Computed values

At the DFT (r2SCAN) level, Sc4Ru2Zn [R-3m] shows a ⟨V<sub>Bader</sub>⟩(Sc) of 12.1 Å3, a ⟨V<sub>Bader</sub>⟩(Ru) of 32.0 Å3 and a ⟨V<sub>Bader</sub>⟩(Zn) of 18.9 Å3.